{"formula": "amorphous SiO2 surface with an OH density of 4.1 nm⁻²", "case": "(tert-butyl)(dimethylamino)dimethylsilane adsorbed, 1.45 nm² supercell", "xc": "transition-state theory on HSE06-D3(BJ)//r2SCAN+rVV10", "remark": "not checked against measurements; one patch of a glass that a learned potential made; the slab has a lower form", "Arrhenius E_des for intact molecular desorption at 250 °C [eV]": 1.05, "decadic logarithm of the molecular desorption rate constant in s⁻¹ at 150 °C": 6.9, "decadic logarithm of the molecular desorption rate constant in s⁻¹ at 250 °C": 9.3, "decadic logarithm of the molecular desorption rate constant in s⁻¹ at 350 °C": 10.9, "decadic logarithm of the molecular desorption rate constant in s⁻¹ at 450 °C": 12.1}